DFT results

At the DFT-LDA level, Sb replacing Te (site 2 of 3) in trigonal Cd5ZnSe3Te3 in P3m1 (sublattice concentration 1/9) (remark: doubtful: it includes the strain energy of another functional's geometry) shows a substitutional energy of 1.57 eV.
At the BLYP level, Co replacing Ni in orthorhombic nickel phosphide (NiP2) in Pnnm (sublattice concentration 1/8) (remark: doubtful: it includes the strain energy of another functional's geometry) shows a substitutional energy of -0.37 eV.
According to SevenNet-l3i5 (machine-learned potential), Mn substituting for Ti in Cr2TiTa2C5 in R3m (1 in 4) (remark: not the ground state) has a substitutional energy of 2.75 eV.
According to r2SCAN meta-GGA, Ge replacing P in orthorhombic NaHgPO4 in Cmcm (sublattice concentration 1/4) has a substitutional energy of 5.44 eV.
According to DFT (PBEsol), Ge replacing Mn (next to 4 Co and 4 Mn) in cubic Mn-Co-Al compound Mn2CoAl in F-43m (sublattice concentration 1/16) (remark: doubtful) has a substitutional energy of 0.15 eV.
According to HSE06 hybrid DFT, In replacing Au in A15 V3Au (sublattice concentration 1/8) has a substitutional energy of 0.48 eV.
According to OFR2, Sn replacing Si in tetragonal lanthanum palladium aluminum silicide (LaPd2Al4Si) in P4/nmm (sublattice concentration 1/4) (remark: doubtful: it includes the strain energy of another functional's geometry) has a substitutional energy of 0.44 eV.
At the HSE06 hybrid DFT level, Co substituting for Ru in LaYRuPd in F-43m (1 in 8) shows a substitutional energy of 1.24 eV.
At the SevenNet-l3i5+D3(BJ) (machine-learned potential) level, Cl substituting for Se in HfSnS3Se in P-1 (1 in 4) shows a substitutional energy of -1.01 eV.
According to DFT (PBEsol), Pd replacing Cu (next to 4 Cu, 2 Fe and 8 Hf) in orthorhombic Hf-Fe-Cu compound Hf4FeCu3 in Pmmm (sublattice concentration 1/12) has a substitutional energy of -1.04 eV.
At the HSE06+D3(BJ) level, Zr replacing Hf (site 3 of 4) in trigonal Hf4SnS7Se3 in P3m1 (sublattice concentration 1/12) shows a substitutional energy of 0.05 eV.
According to vdW-DF2, Hf replacing In (site 2 of 2) in monoclinic InVO4 in C2/m (sublattice concentration 1/4) (remark: doubtful: it includes the strain energy of another functional's geometry) has a substitutional energy of -5.53 eV.
At the DFT (PBEsol) level, Cd replacing Hg in monoclinic copper mercury fluoride (CuHgF5) in C2/m (sublattice concentration 1/4) shows a substitutional energy of -2.15 eV.
At the DFT (PBEsol) level, Cu replacing Fe in tetragonal Fe-Al compound FeAl2 in P4/mmm (sublattice concentration 1/8) shows a substitutional energy of 0.45 eV.
At the DFT-LDA level, Pb substituting for Ge (site 3 of 3) in CaGeO3 wollastonite in P-1 (1 in 6) (remark: doubtful: it includes the strain energy of another functional's geometry) shows a substitutional energy of 3.58 eV.
According to rVV10, As replacing Se (site 3 of 7) in trigonal In2Ga6Se7S in P3m1 (sublattice concentration 1/21) has a substitutional energy of 1.27 eV.
At the HSE06 hybrid DFT level, Ba substituting for Ca in CaV2O5 in P21/m (1 in 4) shows a substitutional energy of 0.48 eV.
According to DFT (PBEsol), Te replacing Sb in famatinite Cu3SbS4 (sublattice concentration 1/4) has a substitutional energy of 1.06 eV.
At the WC level, Ga replacing Ge in tetragonal SnGe2As4 in P-42m (sublattice concentration 1/8) (remark: doubtful: it includes the strain energy of another functional's geometry) shows a substitutional energy of -0.03 eV.
According to r2SCAN+rVV10, Mn substituting for In (site 2 of 2) in In2Te5 in P1 (1 in 8) (remark: doubtful: it includes the strain energy of another functional's geometry) has a substitutional energy of 0.41 eV.
According to DFT (PBEsol), Pb replacing Cr in tetragonal chromium nitride (CrN) in I4/mmm (sublattice concentration 1/16) has a substitutional energy of 6.45 eV.
At the MACE-MPA-0 (machine-learned potential) level, Sb replacing Te (4-fold site) in monoclinic thallium telluride (Tl2Te3) in C2/m (sublattice concentration 1/18) shows a substitutional energy of 0.08 eV.
At the AM05 level, Na replacing Ca in tetragonal calcium platinum silicide (CaPt4Si2) in P42/mnm (sublattice concentration 1/4) (remark: doubtful: it includes the strain energy of another functional's geometry) shows a substitutional energy of 1.89 eV.
According to PET-OMat-S (machine-learned potential), Na replacing Cu in rhombohedral LaCuO3 (sublattice concentration 1/8) has a substitutional energy of -0.14 eV.
According to optPBE-vdW, Mg replacing Ni in ilmenite NiTiO3 (sublattice concentration 1/8) (remark: not the ground state; doubtful: it includes the strain energy of another functional's geometry) has a substitutional energy of -4.65 eV.
At the BEEF-vdW level, Pb replacing Mg (next to 8 Pt and 4 Zn) in monoclinic ordered Mg0.75Zn0.25Pt in C2/m (sublattice concentration 1/12) (remark: doubtful: it includes the strain energy of another functional's geometry) shows a substitutional energy of 2.36 eV.
At the DFT (PBEsol) level, Cr replacing Si in tetragonal zirconium silicide (Zr2Si) in I4/mcm (sublattice concentration 1/8) shows a substitutional energy of 3.54 eV.
According to MS0, Sn replacing Rh in rhombohedral potassium rhodium telluride (KRhTe2) in R3m (sublattice concentration 1/7) (remark: doubtful: it includes the strain energy of another functional's geometry) has a substitutional energy of 1.21 eV.
At the DFT (PBEsol) level, Sc replacing Y (10-fold site) in rhombohedral Y-Pd compound Y3Pd2 in R-3 (sublattice concentration 1/18) shows a substitutional energy of 0.05 eV.
According to HSE06 hybrid DFT, Co substituting for Pt in Mg5Rh2Pt in Pbam (1 in 4) has a substitutional energy of 3.03 eV.
According to r2SCAN meta-GGA, Hg substituting for In (site 2 of 2) in NaScIn2Cl6 in R3 (1 in 8) has a substitutional energy of 1.68 eV.
According to r2SCAN meta-GGA, Se replacing N (site 1 of 4) in monoclinic strontium tantalum nitride (Sr2TaN3) in C2/c (sublattice concentration 1/12) has a substitutional energy of 1.74 eV.